Computed values

Q: What does r2SCAN+rVV10 give for rhombohedral magnesium indium selenide (Mg3In2Se6) (space group R3)?
A: The calculated lowest direct bandgap is 1.48 eV.